Computed values

CaHI, 2D slab by MGGAC -> electron affinity 2.36 eV
CoS2Te (R-3m) by MACE-MPA-0 (machine-learned potential) -> enthalpy of formation -0.21 eV/atom
Ge5Si (100) surface (C2/m), 11.9-Å-thick slab passivated with hydrogen by PBEsol -> electron affinity 3.52 eV
AuCo3Cu4Ru (Imm2) by r2SCAN -> enthalpy of formation 0.19 eV/atom
PdS4Se2Ta2 (C2/m) by r2SCAN+D3(BJ) -> DOS within ~0.4 eV of EF 0.138 states/eV per atom
Zr3Sn (Pm-3m), (111) surface, 12.7 Å film by r2SCAN -> surface energy 1.46 J m⁻²
CaLa2O6Ru (P2_1/c) by PBEsol -> largest single-site spin moment (m_max) 1.197 Bohr magnetons
AlZn7 (Fm-3m), neutral Al on the Zn site (next to 2 Al and 10 Zn), Al-rich environment, 32 atoms per supercell by TM (remark: doubtful: it includes the strain energy of another functional's geometry) -> formation energy 0.02 eV
Ag5Se (P-62m) by PBEsol -> DOS within ~0.2 eV of EF 0.148 states/eV per atom
Ni7PdPt8 (C2/m), two solute atoms far from each other by r2SCAN+rVV10 -> DOS within ~0.4 eV of EF 0.986 states/eV per atom, degree of spin polarisation around EF -52.28 %, net spin magnetization integrated over the cell 19.68 Bohr magnetons, largest single-site spin moment (m_max) 1.033 Bohr magnetons
Sc5GeSe5 (C2/m), (100) surface, 5.7 Å film by HSE06 -> work function Φ 3.90 eV
OSrTeZn (11-20) surface (P6_3mc), 10.4 Å thick by r2SCAN -> surface energy 0.49 J m⁻²